First-principles data

KBa$_{2}$TlI$_{6}$ (R3), neutral Ba vacancy (site 1 of 2), cell size N$_{atoms}$ = 30; DFT (r2SCAN); net spin moment of the cell: 2 μB; largest spin moment on one atom: 0.230 μB
Ca$_{2}$SCl$_{2}$ (R$\bar{3}$m), nanosheet, 2L; sX-LDA; calculated band gap: 4.45 eV
Cd$_{2}$HgO$_{3}$(11$\bar{2}$0) surface (R$\bar{3}$m), 5.1 Å slab; r²SCAN+rVV10; calculated smallest direct gap: 0.951 eV
Ca$_{8}$Pd$_{5}$AuZn$_{2}$ (Fmm2); MACE-MPA-0 (machine-learned potential); formation energy: -0.63 eV/atom
Ag3Zn3In (P63/m), (0001) surface, 9.3 Å film; hybrid DFT (HSE06); calculated band gap: 0.00 eV
CsPb2F5 (I4/mmm), neutral Pb vacancy, 32-atom cell; hybrid DFT (HSE06); mean outward shift of the defect site's first shell of neighbours: 0.262 Å; largest shift of a host atom: 1.615 Å
CsRbLa$_{2}$O$_{4}$ (P$\bar{6}$m2), Sr-for-La substitution, 1 of 8 replaced; r²SCAN+D3(BJ) (remark: doubtful: it includes the strain energy of another functional's geometry); substitution energy: 3.88 eV
Zr3Ag5, (110) film, about 7 Å thick; MS1; work function: 4.08 eV
MgMoN$_{2}$ (P6$_{3}$/mmc), Cd-for-Mg substitution, 1 of 8 replaced; DFT-PBEsol; substitution energy: 4.11 eV
Ta$_{6}$RhPt$_{5}$ (Immm), neutral Ta vacancy (next to 7 Pt, 1 Rh and 4 Ta), cell size N$_{atoms}$ = 36; DFT-PBEsol; density of states within about 0.4 eV of the Fermi level: 0.647 states/eV per atom
BSF (P2$_{1}$/m), Br-for-S substitution, 1 of 16 replaced; r²SCAN+D3(BJ)-ATM (remark: doubtful: the k-mesh, or the interpolation on it, may be too coarse); calculated widest gap near the Fermi level: 3.187 eV
Mn2Co3Ge (P-3m1), (10-10) surface, 3.5 Å film; hybrid DFT (HSE06) (remark: doubtful: it includes the strain energy of another functional's geometry); surface energy: 1.66 J/m2
Ag₂Al₄MoNb (Pmm2), v_{Al}[0] center (site 1 of 4), calculated in a cell of 32 atoms; HSE12; density of states within about 0.4 eV of the Fermi level: 0.502 states/eV per atom
Mg4CdZn3O8 (Pm); DFT (r2SCAN); calculated widest gap near the Fermi level: 1.972 eV; calculated gap between filled and empty levels: 1.972 eV
Cs$_{2}$ZrCl$_{4}$Br$_{2}$ (C2/m); MACE-MPA-0 (machine-learned potential); bulk modulus: 9 GPa
Co$_{2}$Ni$_{3}$Si$_{10}$ (I4/mmm), Sb-for-Si substitution (site 3 of 3), 10% Sb doping; vdW-DF2; density of states within about 0.4 eV of the Fermi level: 0.337 states/eV per atom
Ca$_{2}$SnSiO$_{6}$ (C2/m); B3LYP; bulk modulus: 162 GPa
In2PSb (P3m1), Si substituting for P, 1 in 9; HSE12; density of states within about 0.4 eV of the Fermi level: 0.116 states/eV per atom
Fe8Pt (I4/mmm); DFT-PBEsol; transverse speed of sound in a polycrystal: 2.918 km/s; elastic Debye temperature: 427.8 K
HfTiPd$_{4}$Al$_{2}$(11$\bar{2}$0) surface (P$\bar{6}$m2), 10.6 Å slab; DFT (r2SCAN); mean distance to the nearest neighbour: 2.563 Å; distance between the film's outermost nuclei: 8.519 Å; shortest distance between two atoms: 2.491 Å
Mg$_{3}$Zn$_{5}$S$_{5}$Se$_{3}$ (P3m1), As-for-Se substitution (site 3 of 3), 1 of 12 replaced; r²SCAN+D3(BJ)-ATM (remark: doubtful: the moment doesn't fit the electron count, so bands are partly filled on this k-mesh); net spin moment of the cell: 0.557 μB; largest spin moment on one atom: 0.158 μB
VMo$_{4}$ (R$\bar{3}$m), Nb-for-vanadium substitution, 1 of 7 replaced; SOGGA; density of states within about 0.4 eV of the Fermi level: 0.565 states/eV per atom
Ba$_{2}$IrCuO$_{6}$ (I4/m), Sr-for-Ba substitution, 1 of 6 replaced; DFT-PBEsol (remark: not the ground state; doubtful: two programs disagree under PBEsol); density of states within about 0.4 eV of the Fermi level: 0.552 states/eV per atom; spin polarisation near the Fermi level: 20.92 %; net spin moment of the cell: 7.147 μB; largest spin moment on one atom: 1.040 μB
Sr3Ga2O6 (I4/mmm), (101) surface, 7.6 Å film; DFT-PBEsol; electron affinity: 3.40 eV